Computed values

With transition-state theory on r2SCAN+rVV10, we obtain for the reaction Hf(OtBu)4 → C16H35HfO4* + H* (by C-H scission; Hf(OtBu)4 = tetrakis(tert-butoxo)hafnium) at a full inhibitor layer of (dimethylamino)trimethylsilane (bound by SiMe3(NMe2) → SiC5H14N* + ½ H2; 2.0 per nm²), less one molecule per cell, on W(110) (clean surface) (10 Pa gas pressure, 1.48 nm² cell) (remark: not checked against measurements; assumes that the H is carried off; with estimated vibrations) a log10 of the net rate per site in s⁻¹, ignoring competing reactions (150 °C) of 2.7, a log10 of the net rate per site in s⁻¹, ignoring competing reactions (250 °C) of 0.8 and a log10 of the net rate per site in s⁻¹, ignoring competing reactions (350 °C) of -0.5.